Computed values

We ran r²SCAN+rVV10 on GeSbTe3 (R-3) and found that its enthalpy of formation is -0.1 eV/atom.
When FeP2O7 (P21/m) is calculated with r²SCAN+U, the enthalpy of formation is -2.1 eV/atom.